According to r2SCAN+rVV10, HfMg<sub>3</sub>Pt<sub>6</sub>Ti<sub>2</sub> in Cmmm has a total magnetic moment per atom of 0.13 μ_B/atom.

At the PBEsol+DMFT level, SSe<sub>7</sub>V<sub>2</sub>Zr<sub>2</sub> in P3m1 shows a largest lasting magnetic moment of any d shell in the paramagnetic regime of 0.726 μ_B, a maximum equal-time d-shell moment of 1.911 μ_B and a ratio of the quasiparticle effective mass to the band mass of 1.709.

According to GW (G0W0 from r2SCAN), C<sub>4</sub>H<sub>16</sub>Cl<sub>6</sub>N<sub>2</sub>Pt in Immm (uniaxially strained by -2.4% along [100], zero transverse strain) has a theoretical electronic band gap of 4.95 eV.

According to rVV10, Kr in P63/mmc has an electron band mass of 0.43 m_0. Experimentally, Kr (solid, Fm-3m) has an electron mass of 0.5 m_e (from Wannier series of methyl iodide impurity, impurity absorption spectra).

According to DFT-r2SCAN, rubidium tetrafluoroaurate(III) in P4/mmm (external pressure of 2.5 GPa) has a density of states within about 0.2 eV of the Fermi energy of 0.151 states/eV per atom.

At the PBEsol+D3(BJ) level, a freestanding sheet of indium(II) selenide (ε<sub>xx</sub> = +1.6%, other strain components zero, x ∥ shortest lattice vector) (remark: doubtful) shows a hole conductivity effective mass (directional harmonic mean) of 3.926 m_0.

At the DFT-PBEsol level, Au<sub>2</sub>PSe in R-3m shows a cell volume per atom of 18.2 Å³ per atom.

According to PBEsol+DMFT, Mn<sub>3</sub>Ni<sub>5</sub> in I4/mmm has a theoretical electronic band gap of 0.00 eV.

At the DFT-HSE06 level, Ga<sub>2</sub>Ti<sub>5</sub>Zn in I4/mmm (remark: doubtful: it includes the strain energy of another functional's geometry) shows an E<sub>form</sub> of -0.28 eV atom⁻¹.

At the DFT-r2SCAN level, AgHg2GaSe2S2 in P1 shows an electron band mass of 0.05 m_0.

At the PET-MAD-S 1.6 (machine-learned potential) level, Mo<sub>3</sub>TaTi<sub>2</sub> in I4/mmm shows a softest optical mode frequency at q = 0 (negative if unstable) of 73.01 cm⁻¹.

According to DFT-r2SCAN, LaNi4Ag in F-43m has a bulk elastic modulus of 133 GPa.

At the HISS level, PdTa<sub>6</sub>W in I4/mmm shows a theoretical electronic band gap of 0.00 eV.

At the DFT-r2SCAN level, Fe5MnNi6 in Immm shows a density of states within about 0.4 eV of the Fermi energy of 0.622 states/eV per atom, a spin polarization ratio near the Fermi energy of -50.84 % and a maximum spin magnetic moment on a single atom of 3.304 μ_B.

At the DFT-PBEsol level, manganese perrhenate in P-3m1 (ε<sub>biax</sub> = +1.5% in the (0001) plane, all other strains zero) (remark: not the ground state) shows a maximum spin magnetic moment on a single atom of 4.686 μ_B.

At the DFT-r2SCAN level, PtRhW<sub>6</sub> in P4/mmm (external pressure of 3 GPa) shows a cell volume per atom of 15.4 Å³ per atom.